DFT results

Ni<sub>2</sub>BaH<sub>6</sub> (No. 191) / r²SCAN / net moment 0.00 μB per atom
CaI<sub>2</sub> (No. 164) / r²SCAN+rVV10 / density-of-states mass of the electrons 2.28 mₑ / electron mass in the lightest direction 0.56 mₑ / electron mass in the heaviest direction 2.89 mₑ / electrons' distance to the next band at their edge 1.87 eV / density-of-states mass of the holes 1.16 mₑ / hole mass in the lightest direction 0.43 mₑ
CsMn4As3 (P4/mmm) / r²SCAN+rVV10 / largest atomic moment 3.96 μB / magnetisation 0.00 T / lead of parallel spins over the best other order -393 meV per magnetic atom
PdRb<sub>2</sub>I<sub>6</sub> (No. 139) / r²SCAN+rVV10 / density 4.96 g/cm³ / energy above competing phases 12 meV/atom / cohesive energy 2.49 eV/atom
Pb<sub>2</sub>GeS<sub>4</sub> (No. 4) / r²SCAN+rVV10 (remark: without LO-TO splitting) / top optical phonon 405 cm⁻¹
Na2AlBS4 (C2/c) / HSE06 / calculated band gap 4.00 eV
Sr(SeCN)2 (C2/c) / r²SCAN+rVV10 / energy of formation -0.43 eV per atom
Ni<sub>2</sub>Po<sub>2</sub>Cl (No. 166) / phonons alone in r²SCAN, at 300 K / mean free path of electrons at 300 K in r2SCAN 8.1 nm